W2S3Te, Se substituting for S (site 2 of 3) in a sheet, 16.7% Se by WC (remark: doubtful) → IP 5.9 eV
Ba2GeO2Te2(010) surface [P2_1/m], slab thickness = 9.6 Å by DFT (PBEsol) → IP 4.9 eV
Ag2Cu3F8(110) surface [C2/m], slab thickness = 10.2 Å by hybrid DFT (HSE06) → IP 7.9 eV
RbGdTe4(100) surface [P4/nbm], slab thickness = 10.1 Å by DFT (PBEsol) → IP 4.6 eV
Zr2TiSn2Se10 [C2/m], sheet, 2 layers by HSE06+D3 → IP 6.2 eV
Ga2Al3P5(100) surface [C2], slab thickness = 4.3 Å by HSE03 → IP 6.0 eV
CsOsNO3(010) surface [Pnma], slab thickness = 3.6 Å by r2SCAN+D3(BJ)-ATM → IP 7.0 eV
BaAgSbSe3(010) surface [P2_1/m], slab thickness = 8.5 Å by HLE17 → IP 5.6 eV
WMoS3Se, neutral vacancy on the S sublattice (site 3 of 3) in a sheet, calculated in a cell of 36 atoms by DFT (PBEsol) (remark: doubtful) → IP 5.9 eV
RuNbO4 [I41md], (110) surface, 4.8 Å film by DFT (PBEsol) → IP 6.6 eV
RuTlF6(11-20) surface [R-3m], slab thickness = 3.9 Å by HISS → IP 10.0 eV
CsRb4I5(001) surface [Immm], slab thickness = 13.0 Å by DFT (r2SCAN) → IP 5.4 eV